Computed values

## NbO₄Ti (space group I-4m2), +2.25% shear strain between [100] and [001]
SCAN results
electronic DOS in a window of about ±0.2 eV centered on the Fermi energy: 0.386 states/eV per atom
spin polarisation near the Fermi level: 77.46 %
largest on-site spin moment: 0.508 μB

## bcc molybdenum, +2.4% uniaxial strain along [001]
HSE06 results
electronic DOS in a window of about ±0.2 eV centered on the Fermi energy: 0.430 states/eV per atom
mean Fermi speed: 9.932 10⁵ m/s

## LaPd4Al3 (space group C2/m), -1% biaxial strain in the (0001) plane
PBEsol results
remark: doubtful: it relaxed to a cell whose proportions differ from the given one's by over 8%
electronic DOS in a window of about ±0.2 eV centered on the Fermi energy: 0.507 states/eV per atom
ΔE vs. the undeformed cell: 2.533 meV/atom
mean in-plane stress (negative in compression): -2.261 GPa

## CdSnS (space group P3m1), +1.2% biaxial strain in the (0001) plane
PBEsol+D3(BJ) results
electronic DOS in a window of about ±0.2 eV centered on the Fermi energy: 0.324 states/eV per atom
mean Fermi speed: 6.965 10⁵ m/s

## Pb₄Sc₂Y (space group Immm)
HSE06 results
electronic DOS in a window of about ±0.2 eV centered on the Fermi energy: 0.431 states/eV per atom

## ZrCrPt6 (space group P4/mmm)
BEEF-vdW results
electronic DOS in a window of about ±0.2 eV centered on the Fermi energy: 0.963 states/eV per atom
spin polarisation near the Fermi level: 51.88 %
largest on-site spin moment: 3.048 μB

## iridium diboride (space group Pmmn), at 20 GPa
TASK results
electronic DOS in a window of about ±0.2 eV centered on the Fermi energy: 0.244 states/eV per atom

## GeNdSi (space group Cmcm)
LDA+U results
electronic DOS in a window of about ±0.2 eV centered on the Fermi energy: 0.574 states/eV per atom
spin polarisation near the Fermi level: -13.40 %
largest on-site spin moment: 2.880 μB

## GaSiV₂ (space group P6₃/mmc)
AM05 results
electronic DOS in a window of about ±0.2 eV centered on the Fermi energy: 0.852 states/eV per atom

## distrontium cuprate (space group Immm)
PBEsol results
electronic DOS in a window of about ±0.2 eV centered on the Fermi energy: 0.118 states/eV per atom

## CuPd₂Sn₄ (space group R-3m), +1% biaxial strain in the (11-20) plane
WC results
electronic DOS in a window of about ±0.2 eV centered on the Fermi energy: 0.383 states/eV per atom
ΔE vs. the undeformed cell: 1.498 meV/atom
mean in-plane stress (negative in compression): 1.002 GPa

## Ga₂Ge₂Te₅ (space group P-3m1)
MS2 results
electronic DOS in a window of about ±0.2 eV centered on the Fermi energy: 0.341 states/eV per atom

## Co₂Ge₂Y (space group I4/mmm)
rev-vdW-DF2+U+SOC results
electronic DOS in a window of about ±0.2 eV centered on the Fermi energy: 0.653 states/eV per atom

## CoNi3Cu4 (space group I4/mmm), at 15 GPa
HSE06 results
electronic DOS in a window of about ±0.2 eV centered on the Fermi energy: 0.349 states/eV per atom
spin polarisation near the Fermi level: -39.11 %
largest on-site spin moment: 2.246 μB

## AuC₂GeMo₄ (space group P-6m2)
PBEsol results
electronic DOS in a window of about ±0.2 eV centered on the Fermi energy: 0.569 states/eV per atom
G_VRH: 83.08 GPa
Young's modulus (Voigt–Reuss–Hill average): 222.9 GPa
elastic stiffness coefficient c11: 347.1 GPa
elastic stiffness coefficient c12: 146.2 GPa
elastic stiffness coefficient c13: 196.9 GPa

## Au3Cu (space group Pmmn)
PBEsol results
electronic DOS in a window of about ±0.2 eV centered on the Fermi energy: 0.307 states/eV per atom

## Cu₆InV (space group P4/mmm), on the lattice of VPd6In
LDA results
electronic DOS in a window of about ±0.2 eV centered on the Fermi energy: 0.696 states/eV per atom
spin polarisation near the Fermi level: 27.07 %
largest on-site spin moment: 1.679 μB

## HfSe₆TiV (space group P3m1)
rev-vdW-DF2 results
electronic DOS in a window of about ±0.2 eV centered on the Fermi energy: 0.379 states/eV per atom
spin polarisation near the Fermi level: 42.37 %
largest on-site spin moment: 1.183 μB

## AgCo₄W₃ (space group P3m1)
rMS-RPBEl results
electronic DOS in a window of about ±0.2 eV centered on the Fermi energy: 0.861 states/eV per atom
spin polarisation near the Fermi level: -33.32 %
largest on-site spin moment: 1.885 μB

## Ag₂BeSe₄Sn (space group I-42m), -1% biaxial strain in the (001) plane
PBEsol results
electronic DOS in a window of about ±0.2 eV centered on the Fermi energy: 0.093 states/eV per atom
ΔE vs. the undeformed cell: 0.911 meV/atom
mean in-plane stress (negative in compression): -0.617 GPa

## ζ′-Au₅Sn, -3% biaxial strain in the (0001) plane
mBEEF results
remark: doubtful: the k-mesh, or the interpolation on it, may be too coarse
electronic DOS in a window of about ±0.2 eV centered on the Fermi energy: 0.286 states/eV per atom

## CuGaMg₄ (space group I422), +2.4% biaxial strain in the (110) plane
r2SCAN-L results
electronic DOS in a window of about ±0.2 eV centered on the Fermi energy: 0.354 states/eV per atom

## NaO₆Zr₃ (space group Cm)
LDA results
electronic DOS in a window of about ±0.2 eV centered on the Fermi energy: 0.341 states/eV per atom

## Pd2Al3 (space group P63/mmc)
rev-vdW-DF2 results
electronic DOS in a window of about ±0.2 eV centered on the Fermi energy: 0.416 states/eV per atom

## Ba2InBi5 (space group I4mm)
rev-vdW-DF2 results
electronic DOS in a window of about ±0.2 eV centered on the Fermi energy: 0.563 states/eV per atom

## CoPd₂Si₄Ti₂ (space group P-3m1)
r2SCAN results
electronic DOS in a window of about ±0.2 eV centered on the Fermi energy: 0.578 states/eV per atom
G_VRH: 24.13 GPa
Young's modulus (Voigt–Reuss–Hill average): 68.88 GPa
elastic stiffness coefficient c11: 234.2 GPa
elastic stiffness coefficient c12: 128.8 GPa
elastic stiffness coefficient c13: 115.6 GPa

## GeN₄SiSn₂ (space group I-4)
r2SCAN results
electronic DOS in a window of about ±0.2 eV centered on the Fermi energy: 0.054 states/eV per atom

## CuSnBi (space group R-3m), on the lattice of NiSnBi
r2SCAN+D3(BJ) results
electronic DOS in a window of about ±0.2 eV centered on the Fermi energy: 0.400 states/eV per atom

## FeNiPt₂ (space group P4/mmm), -0.75% biaxial strain in the (001) plane
HISS results
electronic DOS in a window of about ±0.2 eV centered on the Fermi energy: 0.205 states/eV per atom
spin polarisation near the Fermi level: -23.39 %
largest on-site spin moment: 3.754 μB

## Nb7Ni (space group Im-3m)
r2SCAN results
electronic DOS in a window of about ±0.2 eV centered on the Fermi energy: 0.930 states/eV per atom
G_VRH: 54.19 GPa
Young's modulus (Voigt–Reuss–Hill average): 147.6 GPa
elastic stiffness coefficient c11: 285.7 GPa
elastic stiffness coefficient c12: 124.4 GPa
elastic stiffness coefficient c44: 41.31 GPa

## GaPdY (space group P-62m)
TM results
electronic DOS in a window of about ±0.2 eV centered on the Fermi energy: 0.660 states/eV per atom

## Ag₅Si₂Y₂ (space group P4/mmm), on the lattice of Y2Pd5Si2
HSE06 results
electronic DOS in a window of about ±0.2 eV centered on the Fermi energy: 0.405 states/eV per atom